Computed values

ordered Si$_{0.5}$Ge$_{0.25}$Sn$_{0.25}$ [Fmm2], B incorporated on the Si sublattice (B$_\text{Si}$), 1 in 16; r2SCAN (remark: doubtful); ΔE$_{sub}$ 0.83 eV
YCu$_{4}$Ga$_{8}$ [C2/m], neutral vacancy on the Ga sublattice (V$_\text{Ga}$) (site 3 of 4), 26-atom cell, from the pure elements; PBEsol; ΔE$_{f}$ 0.15 eV
FeCo$_{2}$Pt [P4/mmm], Zn incorporated on the Fe sublattice (Zn$_\text{Fe}$), 25% Zn; AM05; density of states within about 0.4 eV of the Fermi energy 1.147 states/eV per atom; spin polarization near E$_{F}$ -47.58 %; total spin moment m$_{s}$ of the cell 22.12 μB; maximum local spin moment 2.717 μB
TiP$_{2}$S$_{6}$ [R3], free-standing 2D crystal, 2 layers; r2SCAN; calculated band-gap energy 1.61 eV